First-principles data

compound & space group & system & functional & remark & result \\
\hline
isolated neutral O–Ga atom pair & - & lowest electronic state found, head-on collision, vs. center-of-mass energy & scalar-relativistic ωB97M-V & not checked against measurements & r$_{min}$(E = 1000 eV) 0.3938 angstrom; r$_{min}$(E = 3000 eV) 0.2505 angstrom \\
gas-phase reaction BCl2(StBu) → BCl2 + StBu & - & - & a collision-limit estimate on r²SCAN-D4//PBE0-D3(BJ) & not checked against measurements & upper-limit estimate of log10(k$_{∞}$ / s⁻¹) at T = 200 °C -25.3; upper-limit estimate of log10(k$_{∞}$ / s⁻¹) at T = 300 °C -17.5; upper-limit estimate of log10(k$_{∞}$ / s⁻¹) at T = 400 °C -12.0 \\
Al(CH$_{3}$)$_{3}$* → Al(CH$_{3}$)$_{2}$* + CH$_{3}$* on Mo(110) precovered with 10.7 F atoms/nm² & - & surface cell area 1.12 nm² & harmonic transition-state theory on r²SCAN+rVV10//rev-vdW-DF2 & the same calculation in rev-vdW-DF2 missed its lab check on clean surfaces' barriers; the layer rearranges into a higher form than its reference, and a lower one may exist; the layer has a lower arrangement that the search missed; the saddle has no imaginary mode on a rigid slab; may be too fast, as any rise to the separated fragments isn't counted & log10 of the rate constant of the forward reaction in s⁻¹ at 200 °C 9.2; log10 of the rate constant of the forward reaction in s⁻¹ at 300 °C 9.7; log10 of the rate constant of the forward reaction in s⁻¹ at 400 °C 10.2 \\
gas-phase reaction TeH(nPr) → TeH + nPr & - & - & a collision-limit estimate on r²SCAN-D4//PBE0-D3(BJ) & not checked against measurements; spin-orbit coupling is treated only roughly & upper-limit estimate of log10(k$_{∞}$ / s⁻¹) at T = 200 °C -3.4; upper-limit estimate of log10(k$_{∞}$ / s⁻¹) at T = 300 °C 0.3; upper-limit estimate of log10(k$_{∞}$ / s⁻¹) at T = 400 °C 2.9 \\
orthorhombic Sn$_{4}$Ir & Ccce, no. 68 & r2SCAN-optimized geometry with lattice parameters c < a < b & DFT-PBEsol & - & G/A (ballistic) across (001) 0.388 ×10¹⁵ S/m²; G/A (ballistic) across (100) 0.403 ×10¹⁵ S/m²; G/A (ballistic) across (010) 0.338 ×10¹⁵ S/m²; G/A (ballistic) across (110) 0.407 ×10¹⁵ S/m²; G/A (ballistic) across (101) 0.414 ×10¹⁵ S/m²; G/A (ballistic) across (011) 0.399 ×10¹⁵ S/m² \\
Ru(0001) with one hcp-bound O atom per four top-layer Ru atoms (2×2 periodicity) & - & F atom (in a molecule with no bond to the surface; bonded to Cl; F-Cl 1.70 Å) of intact adsorbed ClF3, adsorption density 0.99 nm⁻² & PBEsol ΔSCF on r²SCAN+rVV10 geometries & not checked against measurements; partly dissociated, with a bond stretched by over 18%; at best metastable, as a reacted form is lower; a charge-transfer final state, so the main line may lie higher & F 1s binding energy plus the adsorbate-free surface's work function, minus the 1s binding energy of F bonded to Cl in gaseous ClF$_{3}$ at 1.61 Å from its heavy neighbor -6.17 eV \\
clean AlN(10$\bar{1}$0) & - & F atom (bonded to Al of the surface; one of 2 alike) of reacted WF6 (split into F4W (on Al and N) and 2 × F (on Al)), adsorption density 1.08 nm⁻² & PBEsol ΔSCF on r²SCAN+rVV10 geometries & not checked against measurements; other products may be lower & F 1s XPS chemical shift referenced to the F atom bonded to W in the free WF$_{6}$ molecule -4.55 eV \\
the gas-phase dissociation SCl3 → SCl2 + Cl & - & - & r²SCAN-D4//ωB97X-D3(BJ) & not checked against measurements & bond dissociation energy (BDE) at 0 K 1.17 eV \\
a-SiO$_{2}$ with an OH site density of 4.1 sites/nm² & - & reaction O-H* + SiH(NMe2)3 → O-SiH(NMe2)2* + HNMe2 (SiH(NMe2)3 = tris(dimethylamino)silane), 1.45 nm² periodic slab, gas held at 10 Pa & transition-state theory on r²SCAN+rVV10 & this method missed its lab check on sticking probabilities; one patch of a glass that a learned potential made; the slab has a lower form & Arrhenius activation energy for reaction from the adsorbed state (250 °C) 0.67 eV; log10 of the attempt frequency for reaction from the adsorbed state in s⁻¹ at 250 °C 12.4; log10 of the surface reaction rate constant relative to the adsorbed state, k in s⁻¹, T = 250 °C 5.9; log10(k$_{rev}$/s⁻¹) at 250 °C 3.6; log10 of the reaction probability per surface collision at 250 °C -2.8 \\
cubic indium(III) phosphide & F$\bar{4}$3m, no. 216 & ISF lying in the (111) plane, 2% biaxial tensile strain in the plane & LDA on r²SCAN geometries & not checked against measurements & fault energy per unit area 31.6 mJ/m² \\
anatase TiO$_{2}$ with 3 Ti replaced by Sc plus 1 Sc interstitial per 16 f.u. & - & lowest-energy configuration found, zero stress, space group P1, axes of the ideal anatase cell with a ≤ b & DFT-PBEsol & not checked against measurements; includes local shifts around the defects & average polar shift of Ti in the a direction 0.010 angstrom; average polar displacement of Ti along b 0.017 angstrom; site-averaged Ti polar displacement δ$_{c}$ 0.004 angstrom \\
GaN(10-10), with one F on each top Ga and one H on each top N & - & surface Ga atom (bonded to 4 N; 2.5 Å below the surface's top heavy atom; one of 6 alike) & r²SCAN+rVV10 & - & minimum Ga–N bond length 1.93 angstrom; distance from Ga to its farthest bonded N neighbor 1.95 angstrom \\
gaseous WCl5(OH2) & - & name: aquapentachlorotungsten & ωB97X-D3(BJ) & - & largest ∠Cl–W–O 178 ° \\
Ta_W in W(110) (site depth 4.4 Å) & - & - & BEEF-vdW on rescaled rev-vdW-DF2 geometries & the same calculation in rev-vdW-DF2 missed its lab check on pure metals & formation energy of substitutional Ta on the W site (referenced to the elemental solids) -0.49 eV \\
amorphous indium gallium zinc oxide with an atomic ratio of In:Ga:Zn = 5:1:3 & - & In atom (neighbours O at 2.11, 2.17, 2.17, 2.18, 2.29 and 2.32 Å; nearest metal Zn at 3.25 Å; 5.1 Å from the defect) at an O vacancy (charge +1; the missing O was bonded to 3 In and 1 Zn; nearest metals In at 1.9 Å, In at 2.1 Å, In at 2.7 Å, Zn at 2.7 Å and In at 3.6 Å) & LAK on r²SCAN geometries & a learned potential made the glass; it may ionize in a larger cell; this form is never the stable one in HSE06 & s-orbital spin population in the atom's PAW sphere 0.002 electrons; l = 1 projected spin population in the atom's PAW augmentation sphere 0.001 electrons; atomic d spin population ρ$_{d}$ within the PAW radius 0.001 electrons \\
H-transfer step from adsorbed CH$_{3}$CHNCH$_{3}$ to the Cu(111) surface, CH$_{3}$CHNCH$_{3}$* → CH$_{3}$CNCH$_{3}$* + H* & - & - & harmonic transition-state theory on RPBE//rev-vdW-DF2 & the reactant is unbound in this method, so this means little & log10 of the rate constant of the forward reaction in s⁻¹ at 200 °C 2.1; log10 of the rate constant of the forward reaction in s⁻¹ at 300 °C 4.0; log10 of the rate constant of the forward reaction in s⁻¹ at 400 °C 5.3 \\